Within r2SCAN, the monoclinic NiCu(001) surface (space group C2/m) (15.4-Å-thick slab) (remark: doubtful) is found to have an electron work function of 4.32 eV.
the triclinic BaVSn2F8(010) surface (space group P-1) (16.5-Å-thick slab) was studied in HISS, where its valence band maximum below the vacuum level equals 5.09 eV.
the tetragonal Ag3Al5(110) surface (space group P4/mmm) (10.1-Å-thick slab) was studied in r2SCAN, where its average DOS within approximately ±0.2 eV of the Fermi level equals 0.354 states/eV per atom.
the cubic ScCoCuIn(110) surface (space group F-43m) (4.4-Å-thick slab) was studied in r2SCAN, where its electron work function equals 3.52 eV.
A neutral arsenic monovacancy in trigonal Ti6ZnAs2 (space group P31m) (supercell size: 54 atoms) was studied in r2SCAN, where its average outward displacement of the defect's nearest neighbors equals -0.065 Å and its largest displacement of a host atom equals 0.392 Å.
A neutral rhodium-on-silicon antisite in orthorhombic MgRhSi2 (space group Cmcm) (supercell size: 32 atoms) was studied in optB88-vdW, where its average DOS within approximately ±0.4 eV of the Fermi level equals 0.327 states/eV per atom.
the orthorhombic Sc3Ga2N5(001) surface (space group Immm) (7.7-Å-thick slab) was studied in HSE06, where its computed energy band gap equals 0.91 eV.
monoclinic MgMnBi2S4Br2 (space group C2/m) was studied in PBEsol (remark: not the ground state), where its ΔHf equals -0.81 eV atom⁻¹.
orthorhombic Sc3GaO (space group Cmcm) was studied in SevenNet-l3i5 (machine-learned potential), where its VRH shear modulus G equals 40.69 GPa, its modulus of elasticity (Hill average) equals 106.3 GPa, its Hill-averaged Poisson ratio equals 0.306, its longitudinal sound velocity vl (polycrystalline) equals 5.827 km s⁻¹, its polycrystalline transverse sound velocity equals 3.082 km s⁻¹ and its Debye temperature from elastic constants equals 398.1 K.
Silver-site lithium (site 3 of 4) in triclinic Pt3Ag2 (space group P1) (1-in-12 replacement) was studied in r2SCAN, where its energy of substitution equals -1.26 eV.
the orthorhombic Sc2PdCuAl4(010) surface (space group Amm2) (10.3-Å-thick slab) was studied in MACE-MPA-0 (machine-learned potential), where its surface formation energy equals 1.44 J m-2.
A sheet of MgBi2F12 (space group P-1) (1 layer) was studied in rVV10, where its cleavage energy equals 0.30 J m-2.
Within HSEsol, the orthorhombic La2PdAs(001) surface (space group Cmcm) (6.5-Å-thick slab) (remark: doubtful: it includes the strain energy of another functional's geometry) is found to have a surface formation energy of 1.19 J m-2.
Within r2SCAN, monoclinic Mg2RhCoSb2 (space group C2/c) is found to have an a-axis length of 8.561 Å, a cell parameter along the b axis of 12.40 Å and a unit-cell edge length c of 6.016 Å.
Within PBEsol, the monoclinic AcHO2(100) surface (space group P21) (8.5-Å-thick slab) is found to have a surface formation energy of 0.54 J m-2.
Experimentally, USeTe (Pnma) has a saturation moment per atom of 0.3 μB (PbCl2 type). orthorhombic USeTe (space group Pnma) was studied in PBEsol, where its magnetic moment per atom equals 0.67 Bohr magnetons per atom.